r²SCAN+rVV10 predicts that rhombohedral C$_{3}$H$_{18}$N$_{3}$Na$_{3}$O$_{9}$S$_{3}$ (R-3, rhombohedral) has a ΔH$_{f}$ of -0.9 eV/atom.
r²SCAN gives Ir-193 Moessbauer spectrometry of cubic Ba$_{2}$Sr$_{6}$IrPd (Fm-3m, cubic) a ΔE$_{Q}$(Ir) of 0.00 mm/s.
r²SCAN gives tetragonal SrY$_{4}$Pd$_{5}$ (P4/mmm, tetragonal) a ⟨q$_{Bader}$⟩(Sr) of 1.28 e, a ⟨q$_{Bader}$⟩(Y) of 1.66 e and a ⟨q$_{Bader}$⟩(Pd) of -1.58 e.
r²SCAN predicts that ScMgHf (P4/nmm) has a bare conduction-electron plasma energy E$_{p}$ of 3.21 eV, a minimum unscreened plasma energy over polarizations of 1.81 eV, a lowest plasmon energy ħω_pl of 14.09 eV, a plasmonic FOM (−Re ε/Im ε) at 633 nm of 0.43, a solar-weighted absorptance of an optically thick sample of 36 % and a daylight transmittance of a 10 nm film of 26 %.
r²SCAN predicts that Hf3IrC (Cmcm) has a Drude plasma energy ħΩ_p of 2.63 eV, a Fermi velocity v$_{F}$ (rms) of 2.39 ×10⁵ m/s, a resistivity–mean free path product (ρλ) of 19.3 ×10⁻¹⁶ Ω m², a minimum plasma frequency of 1.85 eV, a largest principal plasma frequency of 3.66 eV and an electrical resistivity times electron mean free path (ρ·λ) for transport along the best axis of 11.3 ×10⁻¹⁶ Ω m².
r²SCAN+SOC predicts that orthorhombic Y$_{2}$(CN$_{2}$)NBr (Cmmm, orthorhombic) has a band gap E$_{g}$ including spin-orbit coupling (r2SCAN) of 2.19 eV.
r²SCAN+U gives olivine LiMnPO$_{4}$ a computed smallest valence-to-conduction band separation at the same k-point of 4.47 eV.
HSE predicts that trigonal KTlPtF$_{6}$ (P-31c, trigonal) has a computed electronic band gap of 4.2 eV.
r²SCAN+rVV10 gives monoclinic ordered Cs$_{0.25}$Rb$_{0.5}$K$_{0.25}$I (P2/m, monoclinic) a K NQCC (absolute value) of 0.304 MHz and a position of the highest-frequency peak in the potassium NQR spectrum of 0.155 MHz.
r²SCAN+rVV10 gives monoclinic C$_{5}$H$_{9}$Cl$_{4}$FeN$_{2}$ (P2$_{1}$, monoclinic) an electron occupation of the 2p subshell per nitrogen atom of 3.1, a barycentre of the filled part of the N 2p band referenced to the valence band edge E$_{v}$ of -5.76 eV, an electron occupation of the 1s subshell per hydrogen atom of 0.7, a barycentre of the filled part of the H 1s band referenced to the valence band edge E$_{v}$ of -5.61 eV, an electron occupation of the 3d subshell per iron atom of 6.0 and a barycentre of the filled part of the Fe 3d band referenced to the valence band edge E$_{v}$ of -3.59 eV.
r²SCAN+rVV10 predicts that rhombohedral ordered Mg$_{0.75}$Cd$_{0.25}$I$_{2}$ (R-3m, rhombohedral) has an electron occupation of the 4d subshell per cadmium atom of 10, a barycentre of the filled part of the Cd 4d band referenced to the valence band edge E$_{v}$ of -7.64 eV, an electron occupation of the 5p subshell per iodine atom of 5.6 and a barycentre of the filled part of the I 5p band referenced to the valence band edge E$_{v}$ of -1.48 eV.
r²SCAN predicts that monoclinic La$_{3}$Pt$_{4}$P$_{2}$ (C2/m, monoclinic) has a 46 component of the elastic stiffness tensor in Voigt notation of -4.7 GPa.